DFT results

Compound  Space group  measured  Functional  Calculated direct band gap [eV]
orthorhombic BiTeBr  Pnma, no. 62  BiTeBr (P3m1): smallest direct gap = 0.59 eV (absorption edge)  HSE06 hybrid DFT  1.71